First-principles data

PBEsol run on Sc₄Pd₂Ag, (0001)-oriented film, approximately 15 Å thick, indexed in the ordered unit cell, with Zr on the outermost Sc sites finished: average nearest-neighbor distance = 2.793 Å, thickness between the outermost atoms = 13.04 Å, distance from a substituted site to the nearest host atom in the film = 2.821 Å
r²SCAN run on tetragonal MgYSc₄ in P4/mmm, No. 123, (101) slab, 9.6 Å slab finished: average nearest-neighbor distance = 3.125 Å, film thickness (nucleus to nucleus) = 8.298 Å, minimum nearest-neighbour distance = 3.025 Å
PBEsol run on BaSnCuSe₃, (001)-oriented film, approximately 9 Å thick, indexed in the ordered unit cell, with S on the outermost Se sites finished: average nearest-neighbor distance = 2.598 Å, thickness between the outermost atoms = 5.881 Å, distance from a substituted site to the nearest host atom in the film = 2.232 Å
r²SCAN run on rhombohedral Ti₂Mo₃ in R-3m, No. 166, (11-20) slab, 11.0 Å slab finished: average nearest-neighbor distance = 2.615 Å, film thickness (nucleus to nucleus) = 8.733 Å, minimum nearest-neighbour distance = 2.560 Å
PBEsol run on K2NiO2, (110) film, about 11 Å thick, with Fe for the outermost Ni finished: average nearest-neighbor distance = 2.087 Å, thickness between the outermost atoms = 8.980 Å, distance from a substituted site to the nearest host atom in the film = 1.732 Å
PBEsol run on Ni₄S, (001)-oriented film, ≈10 Å thick, Ni → Pd substitution at the outermost Ni sites finished: average nearest-neighbor distance = 2.162 Å, thickness between the outermost atoms = 9.375 Å, distance from a substituted site to the nearest host atom in the film = 2.213 Å
PBEsol run on tetragonal Sn₄S₅ in I4/m, No. 87, (001) slab, 8.3 Å slab finished: average nearest-neighbor distance = 2.658 Å, film thickness (nucleus to nucleus) = 5.988 Å, minimum nearest-neighbour distance = 2.620 Å
r²SCAN run on tetragonal Ta₇Mo in I4/mmm, No. 139, (100) slab, 4.6 Å slab finished: average nearest-neighbor distance = 2.654 Å, film thickness (nucleus to nucleus) = 2.402 Å, minimum nearest-neighbour distance = 2.578 Å
rVV10 run on monoclinic NiS₆F₂ in C2/m, No. 12, free-standing 2D crystal, 1L (remark: not the ground state) finished: average nearest-neighbor distance = 2.136 Å, thickness between the outermost atoms = 3.488 Å, a-axis length = 3.559 Å, lattice parameter b = 7.915 Å
HSE06 run on monoclinic ZrSnO₄ in C2/c, No. 15, (001) slab, 3.8 Å slab finished: average nearest-neighbor distance = 2.039 Å, film thickness (nucleus to nucleus) = 2.064 Å, minimum nearest-neighbour distance = 2.004 Å
r²SCAN run on Ti3Ru2Au in P4/mmm, (101) surface, 11.6 Å film finished: average nearest-neighbor distance = 2.575 Å, film thickness (nucleus to nucleus) = 10.21 Å, minimum nearest-neighbour distance = 2.413 Å
r²SCAN run on rhombohedral ScHf₂Zr₄ in R-3m, No. 166, (11-20) slab, 4.8 Å slab finished: average nearest-neighbor distance = 2.983 Å, film thickness (nucleus to nucleus) = 3.165 Å, minimum nearest-neighbour distance = 2.932 Å
r²SCAN run on rhombohedral Pb₄SnSe₄Te in R-3m, No. 166, (11-20) slab, 4.3 Å slab finished: average nearest-neighbor distance = 2.827 Å, film thickness (nucleus to nucleus) = 2.289 Å, minimum nearest-neighbour distance = 2.737 Å
r²SCAN run on tetragonal NbW in P4/nmm, No. 129, (110) slab, 11.2 Å slab finished: average nearest-neighbor distance = 2.705 Å, film thickness (nucleus to nucleus) = 9.644 Å, minimum nearest-neighbour distance = 2.612 Å
r²SCAN run on orthorhombic ZrNb₂C₂ in Immm, No. 71, (100) slab, 8.1 Å slab finished: average nearest-neighbor distance = 2.140 Å, film thickness (nucleus to nucleus) = 6.328 Å, minimum nearest-neighbour distance = 2.084 Å
r²SCAN run on rhombohedral CoNiCu₃ in R3m, No. 160, (11-20) slab, 5.0 Å slab finished: average nearest-neighbor distance = 2.389 Å, film thickness (nucleus to nucleus) = 3.624 Å, minimum nearest-neighbour distance = 2.347 Å